DFT results

| formula | system | functional | remark | ¹¹⁵In nuclear quadrupole coupling constant (C_Q) [MHz] | EFG tensor asymmetry |
|---|---|---|---|---|---|
| indium zinc oxide (amorphous, 1 In per 3 Zn) | In atom (with a share of the trapped electrons; neighbours O at 2.14, 2.20, 2.20, 2.23 and 2.31 Å; nearest metal Zn at 3.02 Å; 4.45 Å from the defect) at interstitial H (charge -1; as a hydroxyl; nearest metals Zn at 2.3 Å, Zn at 2.4 Å, In at 2.7 Å, Zn at 2.7 Å and Zn at 2.8 Å) | LAK on r2SCAN geometries | such values missed their lab check, which had only other elements; a learned potential made the glass; it may ionize in a larger cell; metals trap two of the electrons, and in HSE06 such forms are almost never as stable as charge +1 | -140 | 0.40 |